Simulation summary

Within Boltzmann equation in r2SCAN, CuMg$_2$GaS$_4$ [I$\bar{4}$2m] is found to have a share of the lattice thermal conductivity that is tunnelling between modes in r2SCAN at 300 K of 2.74 %, a ratio of the best direction's lattice thermal conductivity to the worst's at 300 K by the Boltzmann equation in r2SCAN of 1.16, a lattice thermal conductivity in its worst direction at 300 K by the Boltzmann equation in r2SCAN of 5.86 W/(m K), a mean width of the phonons, as a share of their frequency, in r2SCAN at 300 K of 2.3 % and a mean lattice thermal conductivity at 300 K by the Boltzmann equation in r2SCAN of 6.48 W/(m K). Within DFT (r2SCAN), olivine-type Mg$_2$SiSe$_4$ (100) is found to have a surface energy of 0.33 J/m². Bi$_2$ZnFe$_2$O$_8$(OH)$_2$ [P2$_1$/c] was studied in PBEsol+U, on the structure from r2SCAN+U, where its electronic permittivity equals 7.75. Tl2SeBr4Cl2 [I4/mmm] was studied in HSEsol, where its formation energy equals -0.56 eV per atom. Cu$_2$TeSe$_3$ [Cc] was studied in hybrid DFT (HSE06), where its theoretical least direct gap equals 1.72 eV, its density equals 5.74 g/cm³ and its energy above competing phases equals 7 meV/atom. Within DFT (r2SCAN), Li$_2$Pr$_2$Cu$_{15}$ (0001) [R$\bar{3}$m] is found to have a surface energy of 1.30 J/m². Ta$_3$NbC$_2$ [P3m1] was studied in DFT (r2SCAN), where its density equals 13.16 g/cm³, its energy above competing phases equals 2 meV/atom, its cohesive energy equals 8.26 eV/atom and its states at Fermi level equals 0.22 per eV per atom. ZnTi3N2 [P63/mmc] was studied in DFT (r2SCAN), where its magnetic moment equals 0.00 μB per atom. Within DFT (r2SCAN), NbO(AsO$_4$) [P4/n] is found to have an electronic permittivity by r2SCAN of 4.07. LaHf$_3$N$_4$ [R$\bar{3}$m] was studied in DFT (r2SCAN), where its bulk modulus equals 222 GPa. Within AMSET without the carriers' screening of phonons (r2SCAN's bands fitted to HSE06's, with spin-orbit coupling), Bi$_2$MgTe$_4$ [R$\bar{3}$m] is found to have a share of polar phonons in the pure crystal's scattering of electrons at 600 K of 96 %, a ratio of the best axis's peak power factor with electrons at 600 K by AMSET to the worst axis's at that doping of 4.1, a peak power factor with electrons at 600 K by AMSET along the best axis of 6.6 μW/(cm K²), a conductivity with 10¹⁹ electrons per cm³ at 600 K by AMSET of 116 S/cm and a mobility with 10¹⁹ electrons per cm³ at 600 K by AMSET of 68 cm²/(V s). CdAl$_4$Sb$_4$S [I$\bar{4}$] (temperature: 600, bands: hse06, carriers: holes, doping: 19) was studied in strained cells' stresses (r2SCAN+rVV10), where its longitudinal modulus, as AMSET was given it equals 94 GPa.